First-principles data

## In-Ga-Zn oxide (amorphous, 4:1:1 metal atomic ratio), O atom (bonded to 3 In and 1 Zn; 3.31 Å from the defect) at an O vacancy (charge +2; the missing O was bonded to 2 In and 1 Ga; nearest metals In at 2.5 Å, Ga at 2.6 Å, In at 2.6 Å, In at 3.2 Å and In at 3.5 Å)
r2SCAN results
remark: such values missed their lab check; a learned potential made the glass; the sign means little, as η is near 1
C_Q(¹⁷O): 3.30 MHz
asymmetry parameter of the nuclear quadrupole interaction: 0.90